formula & case & functional & remark & energy relative to 4 perovskite CaSnO3 + 1 rock-salt CaO [meV per formula unit] \\
\hline
Ruddlesden-Popper Ca5Sn4O13 & stress-free & HSE06 on r2SCAN+rVV10 geometries & not checked against measurements & 62.3 \\